{"formula": "α-quartz silica", "sg": "P3_221", "case": "complex formed by substitutional Al on the Si site and F in an interstitial position (Al_Si–F_i), C1-symmetric defect with net charge -1", "xc": "RPBE at r²SCAN's lattice", "mean Al–O distance (defect Al to 3 O neighbours) [angstrom]": 1.730, "d(F–Si) at the defect [angstrom]": 1.811}
{"formula": "near-interfacial C_Si defect with H incorporated in Si4O5N2-on-Si(001)", "case": "at a depth of 3.5 Å in the Si from interface 1", "xc": "r2SCAN", "remark": "one site in one model; not checked against measurements", "detachment energy of hydrogen as a free atom, with the charge state staying at 0 [eV]": 2.30, "binding energy relative to an isolated H atom with the Fermi level at the Si valence band maximum (positive = bound) [eV]": 2.30, "binding energy relative to an isolated H atom with the Fermi level at Si midgap (positive = bound) [eV]": 2.30, "BE relative to gas-phase atomic H (EC − EF = 0 in Si, positive = favorable binding) [eV]": 2.30}
{"formula": "polar orthorhombic (Pca21) ZrO2 with Ce on 6.25% of the cation sites", "case": "clamped to the polar phase's (001) plane at +3% biaxial strain, in its own lowest orientation, one quasi-random Zr30Ce2O64 cell", "xc": "LDA", "remark": "not checked against measurements", "energy difference from the polar Pca2_1 film, E − E_film(Pca2_1) [meV per formula unit]": -17.6}
{"formula": "non-crystalline In–Ga–Zn oxide with [In]:[Ga]:[Zn] = 1:1:2", "case": "In atom (bonded to 4 O; to 5 O without the defect; 3.94 Å from the defect) at an O vacancy with one H 2.2 Å away (charge -1; as H on metal; the missing O was bonded to 2 Ga and 1 Zn; the metals nearest to the vacant site are Ga at 1.6 Å, Zn at 1.7 Å, Ga at 2.7 Å, Zn at 3.1 Å and Zn at 3.2 Å)", "xc": "r2SCAN", "remark": "not checked against measurements; a learned potential made the glass; metals trap two of the electrons, and in HSE06 such forms are almost never as stable as charge +1; includes a lasting rearrangement of the glass; without the cell's charged background, about 0.2 eV higher per unit of positive charge; with the core hole its sign may differ", "In 1s BE shift (initial state only) vs. mean In BE of the defect-free film [eV]": 0.13, "In 1s BE shift (initial state only, same atom, defective minus pristine) [eV]": -0.03}
{"formula": "Rh(acac)3* → Rh(acac)2* + acac* on B-precovered Rh(111) (23.5 B/nm²)", "case": "1.57 nm² cell, acac: acetylacetonate", "xc": "harmonic transition-state theory on optB88-vdW//rev-vdW-DF2", "remark": "the same calculation in rev-vdW-DF2 missed its lab check on clean surfaces' barriers; the surface itself rearranges; the layer has a lower arrangement that the search missed; the search may have missed a lower arrangement of the layer; DFT didn't follow the whole path; may be too fast, as any rise to the separated fragments isn't counted", "decadic logarithm of the forward rate coefficient in s⁻¹ at 200 °C": 4.5, "decadic logarithm of the forward rate coefficient in s⁻¹ at 300 °C": 6.0, "decadic logarithm of the forward rate coefficient in s⁻¹ at 400 °C": 7.0}
{"formula": "amorphous HfO2 with 6.7 F per nm²", "case": "etch step *HfF5 + HF(g) → *HfF5-F + H (on 1 O) (HF splitting its H-F bond), at a site where one Hf atom starts bonded to F at 1.89, F at 2.06, F at 2.09, F at 2.15, F at 2.16, O at 1.96 Å, 1.19 nm² cell", "xc": "r²SCAN+rVV10", "remark": "not checked against measurements; an adsorbed atom ends beneath the surface; one patch of a glass that a learned potential made; one site of one small amorphous model; the surface is metastable, as it has a lower form", "E(lowest product found) − E(separated reactants) for the same dissociation (product bonding may differ from the equation) [eV]": -0.89}
{"formula": "magnesium oxide (MgO)", "case": "complex formed by substitutional Al on the Mg site and substitutional Ga on the Mg site (AlMg–GaMg), most stable geometry for each charge state", "xc": "r2SCAN", "remark": "not checked against measurements", "relaxation volume ΔV_rel of the 0 charge state [Å^3]": 9.7, "(dE_f/dε_∥)_min over orientations, (001) biaxial strain, tension positive, q = 0 [meV/%]": -144, "largest (most positive or least negative) strain derivative of the formation energy among defect orientations, (001) biaxial tension, q = 0 [meV/%]": -139, "lowest slope of formation energy vs. tensile strain among defect orientations, uniaxial stress along [110], charge 0 [meV/%]": -98, "strain derivative of the defect formation energy for uniaxial stress along [110] (tensile strain positive), charge state 0, maximum over defect orientations [meV/%]": -38}
{"formula": "monoclinic gallium(III) oxide", "case": "Zn in an interstitial position (Zn_i), charge state +2, free-carrier scattering neglected, defect concentration 1×10²⁰ cm⁻³, lattice parameters b < c < a", "xc": "HSE06 (partly with r²SCAN force constants) + T-matrix and Boltzmann transport", "remark": "the same calculation in r2SCAN missed its lab check on dopants that give free carriers; the defect's scattering is probably a little low", "lattice thermal conductivity along the a axis at 300 K [W m⁻¹ K⁻¹]": 9.17, "phonon thermal conductivity in the b direction at 300 K [W m⁻¹ K⁻¹]": 13.8, "lattice contribution to the thermal conductivity normal to both the a and b axes at 300 K [W m⁻¹ K⁻¹]": 12.4}
{"formula": "single Ni adatom on monolayer MoSe2", "xc": "HSE06+D3(BJ)//r²SCAN+rVV10", "remark": "the same calculation in r2SCAN+rVV10 missed its lab check on metal adatoms", "atomic adsorption energy with respect to the isolated atom (negative means binding) [eV]": -2.117}
{"formula": "Si0.5Ge0.5(100)-p(2×2) buckled-dimer surface, no adsorbates", "case": "etch step SOCl2(g) → Cl (on 1 Si) + SOCl (on 1 Ge) (SOCl2 breaking its S-Cl bond), 1.22 nm² slab model", "xc": "r²SCAN+rVV10", "remark": "its k-points omit Γ, so the gap may be too wide; one random arrangement of the alloy", "E_HOMO − E_vac of the slab before reaction [eV]": -5.29, "pre-reaction lowest unoccupied energy level of the slab with respect to vacuum [eV]": -4.72}
{"formula": "bare Cu(111)", "case": "Cl atom (bonded to Al; Cl-Al 2.08 Å) of intact adsorbed Al2Cl6, coverage 1.14 per nm²", "xc": "RPBE ΔSCF on r²SCAN+rVV10 geometries", "remark": "its lab check passed, but had no case like this; partly dissociated, with a bond stretched by over 18%; at best metastable, as a reacted form is lower; the hole is probably overscreened in this small cell; a charge-transfer final state, so the main line may lie higher", "BE(Cl 2p3/2) relative to the Fermi edge with single-line experimental calibration [eV]": 199.38}
{"formula": "hexagonal lanthana", "sg": "P-3m1", "case": "complex formed by substitutional Al on the La site and substitutional Al on the La site (AlLa–AlLa), charge +1, spin 1/2, about C1 symmetry, nucleus: La with 7 O at 2.35 to 2.88 Å, 2.75 Å from the atom with the most spin, mean of 2 alike", "xc": "r²SCAN on HSE06 geometries", "Voronoi spin population of the atom [electrons]": -0.005}
{"formula": "the reaction Ir(EtCp)(CO)2* → Ir(cyclo[C(CHCH3)CHCHCHCH])(CO)2* + H* on Ir(111) precovered with 5.6 NH per nm²", "case": "1.61 nm² cell", "xc": "harmonic transition-state theory on r²SCAN+rVV10//rev-vdW-DF2", "remark": "the same calculation in rev-vdW-DF2 missed its lab check on clean surfaces' barriers; the layer has a lower arrangement that the search missed; the layer rearranges into a higher form than its reference, and a lower one may exist; the search may have missed a lower arrangement of the layer; may be too fast, as any rise to the separated fragments isn't counted", "log₁₀ of the reaction probability per gas-surface collision at 300 °C, without blocking by the layer": 0.0}
{"formula": "joint HF–HCl attack on the Si-O bond of Si(OH)2F-OH in water", "case": "1 M pre-complexed etchant, +3 explicit H2O, associative route", "xc": "r²SCAN-D4/SMD//B3LYP-D4", "remark": "this method missed its lab check", "Gibbs energy of activation at 25 °C taken as the largest increase from the reactants or any preceding minimum [kJ/mol]": 40.6, "log10 of the pseudo-first-order Eyring rate constant per bond in s⁻¹ at 25 °C and 1 mol/L preassociated etchant": 5.7}
{"formula": "(10-10) surface of AlN capped with one OH on each top-layer Al and one H on each top-layer N", "case": "etch step *NH + HF(g) → F (on 1 Al) + *NH-H (HF splitting its H-F bond), A = 0.93 nm² per surface cell", "xc": "HSE06-D3(BJ)//r²SCAN+rVV10", "remark": "not checked against measurements; the surface is metastable, as it has a lower form", "ΔE‡ relative to the adsorbed state [eV]": 1.95, "transition-state energy relative to the separated reactants [eV]": 1.22, "reverse barrier [eV]": 0.28}
{"formula": "pre-reaction complex of the gas-phase protolysis MoO2(CH3O)Br + CH3OH → MoO2(CH3O)2 + HBr", "case": "singlet spin state", "xc": "ωB97M-V//ωB97X-D3(BJ)", "remark": "not checked against measurements", "enthalpy relative to the separated reactants at 298 K [kJ/mol]": -46.0}